DFT results

Co-Pt compound Co5Pt2 (space group C2/m, no. 12), (001) surface, d_slab = 11.4 Å by r2SCAN -> N(E) within ~0.2 eV of E_F 0.769 states/eV per atom, spin polarization P close to the Fermi level -65.60 %, highest spin moment of any atom 2.237 μB